DFT results

At the vdW-DF-cx level, GaSi6SCl (space group P3m1) shows a cell volume per atom of 22 Å³ per atom. According to a symmetry test for piezoelectricity, Hf3GeO8 (space group P2/c) has a (e31,f²/ε)_max of 0.0 GPa, a hydrostatic piezoelectric coefficient d_h of 0.0 pC/N, a maximum shear-mode piezoelectric charge coefficient of 0.0 pC/N and a max. thickness-shear k² of 0.0 %. According to isotropic Eliashberg theory in PBEsol, TiS (space group P63/mmc, #194) has a superconducting transition temperature from isotropic Eliashberg theory of 0.7 K. At the r2SCAN+rVV10 level, NbBa3Sb3O (space group Pnma, #62) shows a calculated Kane parameter E_p for the transition across the lowest direct bandgap of 0.43 eV.